Within RPBE, Cu substituting for Al at the coincidence interface of RuAl(110) with Si-terminated 3C-SiC(111) (one solute atom per 1.64 nm², matched at 13:20 surface cells, rotated by 16.1°, SiC strained by 0.8% and -1.3%) (remark: the same calculation in r2SCAN missed its lab check; an idealized interface, with no sites tried inside the SiC) is found to have a Rice-Wang change in the work of separation per solute atom (negative if embrittling) (solute on the RuAl fracture surface) of 0.54 eV.

Within r²SCAN, MnP-type NiSi with Mg substituted on Si sites at the (011) twin boundary (A = 0.66 nm² per solute) (remark: not checked against measurements) is found to have a Rice-Wang change in the work of separation per solute atom (negative if embrittling) (solute at its most stable site on either fracture surface) of -0.89 eV, a change in the work of separation per area (solute at its most stable site on either fracture surface) of -0.21 J/m² and a free-surface segregation energy from a substitutional site in bulk NiSi (negative if bound) (solute at its most stable site on either fracture surface) of -0.80 eV.

Within RPBE, Ru in place of Ti at the coincidence-lattice heterointerface of C54 TiSi₂(001) and body-centred cubic Ta(110) (one impurity atom per 1.18 nm², supercell of 6:15 surface unit cells, 10.7° in-plane rotation, 1.6% and 0.2% strain applied to tantalum, indexed with a < b < c) (remark: the same calculation in r2SCAN missed its lab check; an idealized interface, with no sites tried inside the Ta; the conductor would break within itself first) is found to have a Rice-Wang change in the work of separation per solute atom (negative if embrittling) (solute on the TiSi2 fracture surface) of -0.07 eV.

Within PBEsol, P at the Ir(111)/β-Si₃N₄(0001) coincidence interface (Γ = 1/1.60 atoms/nm², 25:3 interface supercell, twisted by 30°, Si₃N₄ lattice strained 3.2% and 3.2%) (remark: the same calculation in r2SCAN missed its lab check; an idealized interface, with no sites tried inside the Si3N4; the fracture surfaces are metastable; includes a transfer of charge that parted faces wouldn't have) is found to have a Rice-Wang change in the work of separation per solute atom (negative if embrittling) (solute on the Si3N4 fracture surface) of 1.01 eV.

Hf at the Mo(110)/β-Si₃N₄(0001) coincidence interface (Γ = 1/1.05 atoms/nm², 15:2 interface supercell, twisted by 19.5°, Si₃N₄ lattice strained 3.6% and 1.5%) was studied in r²SCAN (remark: this method missed its lab check; an idealized interface, with no sites tried inside the Si3N4; the fracture surfaces are metastable; the parted face has a broken bond, near which the guest sits; includes a transfer of charge that parted faces wouldn't have), where its Rice-Wang change in the work of separation per solute atom (negative if embrittling) (solute on the Si3N4 fracture surface) equals -1.78 eV and its change in the work of separation per area (solute on the Si3N4 fracture surface) equals -0.27 J/m².

Within RPBE, Co in place of Ru at the Σ = 9 (221) symmetric tilt grain boundary (tilt axis [1-10]) in CsCl-type RuAl (A = 0.80 nm² per solute) (remark: not checked against measurements; the fracture surfaces are metastable) is found to have a Rice-Wang change in the work of separation per solute atom (negative if embrittling) (solute at its most stable site on either fracture surface) of -0.76 eV.

Pd at the Σ13 (510)[001] symmetric tilt grain boundary in fcc Cu (one solute atom per 0.98 nm²) was studied in RPBE (remark: only its sign in r2SCAN was checked against measurements), where its Rice-Wang change in the work of separation per solute atom (negative if embrittling) (solute at its most stable site on either fracture surface) equals 0.28 eV.

Within r²SCAN, F at the Cu(111)/TaN(0001) coincidence interface with N-terminated WC-type TaN (Γ = 1/0.66 atoms/nm², 4:3 interface supercell, twisted by 30°, TaN lattice strained -0.6% and -0.6%) (remark: this method missed its lab check; an idealized interface, with no sites tried inside the TaN; the fracture surfaces are metastable; the host has moments that may be an artifact) is found to have a Rice-Wang change in the work of separation per solute atom (negative if embrittling) (solute on the TaN fracture surface) of -4.33 eV and a change in the work of separation per area (solute on the TaN fracture surface) of -1.04 J/m².

Co-for-Cu substitution at the Al-terminated θ-CuAl₂(001)‖TiN(001) coincidence interface (Γ = 1/0.72 atoms/nm², 1:4 interface supercell, twisted by 0°, TiN lattice strained 0.3% and 0.3%) was studied in RPBE (remark: the same calculation in r2SCAN missed its lab check; an idealized interface, with no sites tried inside the TiN), where its Rice-Wang change in the work of separation per solute atom (negative if embrittling) (solute on the CuAl2 fracture surface) equals 0.20 eV.

Within r²SCAN, Cu replacing Si at the coincidence heterointerface of the tetragonal polymorph of MoSi₂, (110) face, and the Ta-terminated (0001) face of WC-prototype TaN (Γ = 1/0.71 atoms/nm², 4:9 interface supercell, twisted by 0.1°, TaN lattice strained 2.8% and 2.5%) (remark: this method missed its lab check; an idealized interface, with no sites tried inside the TaN; the host has moments that may be an artifact; the conductor would break within itself first) is found to have a Rice-Wang change in the work of separation per solute atom (negative if embrittling) (solute on the TaN fracture surface) of 0.65 eV and a change in the work of separation per area (solute on the TaN fracture surface) of 0.15 J/m².

hcp-Ru STGB (11-21)[1-100] with V solute (A = 0.84 nm² per solute) was studied in RPBE (remark: only its sign in r2SCAN was checked against measurements), where its Rice-Wang change in the work of separation per solute atom (negative if embrittling) (solute at its most stable site on either fracture surface) equals -0.06 eV.

Within PBEsol, Mo substituting for Al at the Σ5 (310)[001] symmetric tilt grain boundary in CsCl-type IrAl (one solute atom per 0.85 nm²) (remark: not checked against measurements) is found to have a Rice-Wang change in the work of separation per solute atom (negative if embrittling) (solute at its most stable site on either fracture surface) of 0.49 eV.